Calculated properties

Within HSE06, triclinic Mg6SO3Se2 (P1) (at p = 6 GPa) is found to have a calculated smallest direct gap of 4.081 eV. rhombohedral ordered In0.5Al0.5N (R3m) ((10-10) biaxial strain, ε = +1.6%) was studied in DD-RSH-CAM, where its calculated band gap equals 1.82 eV. Experiment gives In0.5Al0.5N (alloy, wurtzite, P63mc) an optical gap of 2.56 eV (film, sputtered on sapphire, degenerate n-type 10^20-10^21 cm-3, Burstein-Moss shifted).